DFT results

Al<sub>2</sub>O<sub>3</sub> on (0001) Al<sub>0.25</sub>Ga<sub>0.75</sub>N, O vacancy (charge 0; 3.0 Å into the amorphous Al2O3 from the interface at the Ga face (0001) of Al0.25Ga0.75N; nearest its centre are Al at 1.9 Å, Al at 2.0 Å and Al at 2.0 Å) in a stack by PBEsol on HSE06 geometries (remark: atoms' shifts narrowly missed their lab check; one small model of the interface; the glass has partly ordered) => initial-state Al 2p BE with the defect minus that without it, for one atom 3.2 Å from the defect center 0.02 eV, initial-state Al 2p BE with the defect minus that without it, for one atom 3.3 Å from the defect center -0.03 eV
the aqueous cleavage of the Si-O bond of SiF3-OSn(OH)3 (a cluster model of a silicate of Sn) by OH⁻, 3 further explicit waters, etchant at 1 mol/L, associative path by ωB97M-V/SMD//B3LYP-D4 (remark: this method missed its lab check; includes the metal's uptake of water; the metal may hold too few waters; forms with a further bridge, which can be much lower, were left out) => Gibbs free energy of the third intermediate (adduct) relative to the separated reactants at 25 °C -108.0 kJ/mol, free energy ΔG of the fourth reaction intermediate referenced to infinitely separated reactants (adduct, 25 °C) -104.8 kJ/mol, relative Gibbs energy of transition state 5 (Si–O scission, 25 °C, separated reactants = 0) -81.7 kJ/mol, G(product complex) − G(separated reactants) at 25 °C -106.6 kJ/mol
Ta4N5 in I4/m, dissolved In, rich limits set by the pure elements or spontaneous vacancies, ignoring other compounds by RPBE on r2SCAN geometries (remark: not checked against measurements; this route is in doubt) => activation energy for interstitial diffusion at equilibrium under Ta-rich conditions, referenced to the most stable site 4.91 eV, activation energy for interstitial diffusion at equilibrium under N-rich conditions, referenced to the most stable site 6.35 eV
a free-standing (100) film of 6 cation layers cut from rutile (P42/mnm) GeO2, 2×2 cell, with 5 H2O taken up on each face per 51 Å² cell by r2SCAN+rVV10 (remark: not checked against measurements) => ΔE vs. bulk rutile (P42/mnm) + free H<sub>2</sub>O at 0 K -96.1 meV per cation